Simulation summary

With optB86b-vdW on r²SCAN geometries, we obtain for dissolved Sn in Pd2Si (P-62m) (rich limits set by the pure elements or spontaneous vacancies, ignoring other compounds) (remark: the same calculation in r2SCAN missed its lab check; this route is in doubt) an activation energy for Pd-vacancy-mediated diffusion at equilibrium under Pd-rich conditions, referenced to the most stable site of 5.66 eV and an activation energy for Pd-vacancy-mediated diffusion at equilibrium under Si-rich conditions, referenced to the most stable site of 1.62 eV.